DFT results

Within r²SCAN, a nearest-neighbor Si_N–H_i pair in beta-Si3N4 (lowest-energy configuration for each charge state) (remark: the pair may not be bound; not checked against measurements) is found to have a defect relaxation volume in charge state -2 at EF = E_VBM of 12.7 Å3, a relaxation volume in charge state -2 with the Fermi level at the conduction band minimum of 8.1 Å3, a dE_f/dε_∥ ((001) biaxial strain, tension positive, charge state -2, EF = E_VBM) of -203 meV/%, a lowest slope of formation energy vs. tensile strain among defect orientations, uniaxial stress along [100], charge -2, Fermi level at the valence band maximum of -222 meV/% and a max ∂E_form/∂ε for [100] uniaxial stress, tension positive, maximum taken over orientations, charge state q = -2, εF = VBM of 150 meV/%.
Al-substituted 3C-SiC (F-43m) at a doping level of 3.0×10²¹ atoms/cm³ (6.25% of C lattice positions) (neutral dopants on a regular lattice, r2SCAN cell of the dopant-free crystal, SOC off) was studied in TASK on r²SCAN geometries (remark: not checked against measurements; its carriers are neither clearly free nor bound; the valence band edge is ill-defined), where its energy shift on doping of the lowest component of the split valence band maximum in the majority-spin channel equals -0.589 eV, its majority-spin VB edge spectral weight in the lowest split component equals 61 %, its doping-induced energy shift of the second-lowest VBM sublevel, majority spin equals 1.498 eV and its share of the valence-band-edge spectral weight in its second-lowest split component (majority spin) equals 32 %.
an O vacancy with added H near the interface of amorphous SiO2 on amorphous InGaZnO4 (model 2) (6.4 Å into the amorphous InGaZnO4 from interface 2) was studied in HISS (remark: one site in one model; shallow levels aren't counted; the passivant doesn't stay bonded at the defect; includes a wider rearrangement of the stack), where its charge state stable throughout the band gap of amorphous InGaZnO4 equals 3 e.
the dissociative attachment process e + SnHI2 → H + SnI2⁻ in the gas phase was studied in r²SCAN-D4//ωB97X-D3(BJ) (remark: not checked against measurements), where its thermodynamic energy threshold E_thr at 0 K equals -0.66 eV.
Within RPBE-D3//r²SCAN+rVV10, benzene adsorbed on hydroxylated monoclinic ZrO2(-111), with 4.5 bridging OH per nm² (not dissociated, surface concentration 0.75E14 cm-2) (remark: not checked against measurements) is found to have an energy of adsorption, negative when adsorption is favorable of -0.74 eV.
Within r²SCAN+rVV10, Sc_B in h-BN (space group P63/mmc) is found to have a closest scandium–nitrogen distance, charge state +1 of 1.95 Å, a distance of the Sc atom from the lattice site, charge +1 of 1.21 Å, a closest scandium–nitrogen distance, charge state -1 of 1.96 Å and a distance of the Sc atom from the lattice site, charge -1 of 1.06 Å.
Off-center F_Al in Ru2Al3 (space group I4/mmm) (2a sublattice of Al) was studied in r²SCAN + defect scattering theory (remark: not checked against measurements), where its Tr(Δρ0)/(3c) (c → 0) equals 65.6 μΩ cm per at.%, its dρ_0,a/dc (c → 0) equals 40.7 μΩ cm per at.% and its c-axis residual resistivity per atomic percent in the dilute limit equals 116 μΩ cm per at.%.
[Sb(H3SiO4)(OH)2(H2O)] in aqueous solution (seesaw, singlet, ligand bound by 1 O, protonated at O ×3; ligand, in any protonation state: silicate) was studied in B3LYP-D4/C-PCM with 12 explicit outer waters, where its mean Sb–O_ligand bond distance equals 2.090 Å, its average antimony–hydroxide bond distance equals 2.034 Å, its average antimony–water bond length equals 2.597 Å, its number of solute–H···OH₂ hydrogen bonds to the outer waters equals 5 and its number of hydrogen bonds accepted from outer-sphere water molecules equals 6.
Within r²SCAN+rVV10, the reaction NH3(g) → NH2* + H* (dissociative adsorption) at two top atoms that surface each other across a trough (bare Si and bare Si) on otherwise H-terminated Si(110) (1.25 nm² supercell) is found to have a N-Si internuclear distance across the new bond in the optimized product structure of 1.73 Å and a H-Si internuclear distance across the new bond in the optimized product structure of 1.49 Å.
Within ωB97M-V//PBE0-D3(BJ), the gas-phase reaction GeI4 + H2S → GeI3(SH) + HI (remark: not checked against measurements) is found to have a heat of reaction at 298 K (ΔH, negative if exothermic) of 30.2 kJ mol⁻¹, a Gibbs energy change on reaction at 298 K and 1 bar of 24 kJ mol⁻¹, a Gibbs energy change on reaction at 500 K and 1 bar of 19 kJ mol⁻¹ and a Gibbs energy change on reaction at 700 K and 1 bar of 13 kJ mol⁻¹.
Within r²SCAN with HSE06 band edges, Co_Ge in zinc-blende GeSi (space group F-43m) (remark: this method missed its lab check on levels) is found to have a zero-phonon line (ZPL) for hole capture at q = -1 of 0.68 eV, a Franck–Condon relaxation energy on hole trapping by the -1 charge state of 0.31 eV, an average phonon energy for hole capture in charge state -1 of 24 meV, a Huang–Rhys factor (lower bound) for hole capture in the -1 charge state of 12.8, a classical energy barrier for hole capture by multiphonon emission at charge -1 of 0.11 eV and a PL band width W(300 K) for hole capture by the -1 state of 0.31 eV.
the reaction Ru(cyclo[CCHCHCHCHCH])(chd)* → Ru(chd)* + cyclo[CCHCHCHCHCH]* on Ru(0001) precovered with 7.5 CO per nm² (1.59 nm² cell, chd: 1,3-cyclohexadiene) was studied in harmonic transition-state theory on optB88-vdW//rev-vdW-DF2 (remark: the same calculation in rev-vdW-DF2 missed its lab check on clean surfaces' barriers), where its log10(k1/s⁻¹), forward step, T = 200 °C equals 6.0, its log10(k1/s⁻¹), forward step, T = 300 °C equals 7.2, its log10(k1/s⁻¹), forward step, T = 400 °C equals 8.0 and its base-10 logarithm of the per-site reverse rate constant in s⁻¹ at 300 °C and unit coverages equals 8.4.